| Crystal | Space group | System | Theory | Remark | Result |
|---|---|---|---|---|---|
| amorphous In-Ga-Zn oxide (In:Ga:Zn = 5:1:6) | - | O atom (bonded to 1 In and 3 Zn; 3.08 Å from the defect) at an O vacancy holding one H (charge +1; as H on metal; the missing O was bonded to 1 In, 1 Ga and 2 Zn; nearest metals Ga at 1.8 Å, Zn at 2.0 Å, In at 2.1 Å, Zn at 2.7 Å and Zn at 3.0 Å) | LAK on r2SCAN geometries | such values missed their lab check; a learned potential made the glass | ¹⁷O QCC (C_Q) 3.78 MHz |
| gas-phase reaction GaI3 + H2S → GaI2(SH) + HI | - | - | ωB97M(2)//PBE0-D3(BJ) | not checked against measurements | molar enthalpy of reaction, Δ_rH_m, at 298 K 36.4 kJ mol⁻¹ |
| anatase TiO2 with 4 Al for Ti and 2 O vacancies in 16 formula units | - | lowest arrangement found, stress-free, space group P-1, the ideal anatase cell's axes a ≤ b, single domain at 0 K and fixed strain | PBEsol | the same calculation in r2SCAN+rVV10 missed its lab check; a lower form of the anatase cell exists | smallest principal static dielectric constant εs,min 16.5; intermediate principal static dielectric constant 18.9; static dielectric constant εs (largest principal component) 26.2 |
| the gas-phase ion-pair formation e⁻ + Co(CO)3 → Co(CO)2⁻ + CO⁺ + e⁻ | - | - | ωB97M-V//ωB97X-D3(BJ) | not checked against measurements; a ground state's spin is unsure; spin-contaminated | thermochemical threshold Eth(0 K) 14.66 eV |
| adsorbed CH3CCHC(CH2)O on Si-terminated NiSi2(111) | - | - | optB88-vdW//rev-vdW-DF2 | the same calculation in rev-vdW-DF2 missed its lab check | formation energy w.r.t. CH4(g) + H2O(g) + H2(g) 4.28 eV |
| Ta(NMe2)5 adsorbed on α-cristobalite SiO2(101) with 2.4 OSiMe3 and 2.4 OH per nm² | - | coverage 0.61 × 10¹⁴ cm⁻², molecular state | RPBE-D3//r2SCAN+rVV10 | not checked against measurements; one of several forms of this termination | adsorption energy, negative when adsorption is favourable -0.67 eV |
| BAs | F-43m | slip by 1/6[11-2] on (111), in the glide set, with 10×10²⁰ free holes per cm³ | HSE06 on r2SCAN geometries | not checked against measurements | unstable stacking fault energy γ_usf with relaxation only normal to the slip plane 2176 mJ/m²; generalized stacking fault energy (GSFE) at the end of the slip path, relaxed only normal to the fault plane 49.9 mJ/m² |
| adsorbed CH3NCNCH3 on Si-terminated CoSi2(111) | - | - | r2SCAN+rVV10//rev-vdW-DF2 | the same calculation in rev-vdW-DF2 missed its lab check on binding energies | adsorption free energy in the harmonic approximation at 200 °C and 10 Pa -1.35 eV; adsorption free energy in the harmonic approximation at 300 °C and 10 Pa -1.06 eV; adsorption free energy in the harmonic approximation at 400 °C and 10 Pa -0.76 eV |